Cs₂NaCoF₆ (No. 166), +0.5% (0001) biaxial strain by SevenNet-l3i5 (machine-learned potential) → elastic strain energy 0.173 meV/atom, mean in-plane stress (negative in compression) 0.315 GPa
InAs, ε_[111] = +1%, uniaxial by PBEsol → elastic strain energy 0.648 meV/atom, uniaxial stress (tension positive) 0.860 GPa
Al₅P₄As (No. 44), ε_[100] = -3%, uniaxial by PET-MAD-S 1.6 (machine-learned potential) → elastic strain energy 7.571 meV/atom, uniaxial stress (tension positive) -3.920 GPa
W3MoSi8 (C2/m), -3% biaxial strain in the (010) plane by PET-OMat-S (machine-learned potential) → elastic strain energy 44.83 meV/atom, mean in-plane stress (negative in compression) -18.91 GPa
PbGe₄ (No. 119), +1.2% (001) biaxial strain by PBEsol → elastic strain energy 1.990 meV/atom, mean in-plane stress (negative in compression) 1.007 GPa
Pt₃Cu₂Hg₃ (No. 99), biaxially strained by +1% in the (001) plane, cell otherwise fixed by PET-MAD-S 1.6 (machine-learned potential) → elastic strain energy 2.425 meV/atom, mean in-plane stress (negative in compression) 2.236 GPa
rutile HfO₂, ε_[110] = +3%, uniaxial by CHGNet 0.3.0 (machine-learned potential) → elastic strain energy 11.46 meV/atom, uniaxial stress (tension positive) 9.386 GPa
AlSb, ε_[111] = -0.5%, uniaxial by MACE-MPA-0 (machine-learned potential) → elastic strain energy 0.189 meV/atom, uniaxial stress (tension positive) -0.409 GPa
Ta3NbC4 (C2/m), +3% biaxial strain in the (001) plane, other dimensions held by PET-OMAD-S (machine-learned potential) → elastic strain energy 40.54 meV/atom, mean in-plane stress (negative in compression) 18.55 GPa
Li2NiW2O8 (P-1), -1.5% biaxial strain in the (010) plane, other dimensions held by MACE-MPA-0 (machine-learned potential) → elastic strain energy 3.758 meV/atom, mean in-plane stress (negative in compression) -3.753 GPa
cubic K₂SiF₆, ε_[111] = +1.5%, uniaxial by MACE-MPA-0 (machine-learned potential) → elastic strain energy 0.249 meV/atom, uniaxial stress (tension positive) 0.326 GPa
tetragonal BaNi₂As₂, biaxially strained by +2.25% in the (001) plane, cell otherwise fixed by MACE-MPA-0 (machine-learned potential) → elastic strain energy 8.193 meV/atom, mean in-plane stress (negative in compression) 2.725 GPa
MoWO₆ (No. 99), +0.75% (001) biaxial strain by r2SCAN (remark: doubtful) → elastic strain energy 2.052 meV/atom
HfNiGe₂ (No. 31), +2.4% strain along [001], no Poisson relaxation by SevenNet-0 (machine-learned potential) → elastic strain energy 3.960 meV/atom, uniaxial stress (tension positive) 3.172 GPa
SrIn₂As₂ (No. 194), ε_[112̄0] = -2.4%, uniaxial by MACE-MPA-0 (machine-learned potential) → elastic strain energy 3.516 meV/atom, uniaxial stress (tension positive) -1.608 GPa
Sc₂Hf₅ZrN₂ (No. 38), -1.5% (100) biaxial strain by PET-OMat-S (machine-learned potential) → elastic strain energy 5.781 meV/atom, mean in-plane stress (negative in compression) -3.425 GPa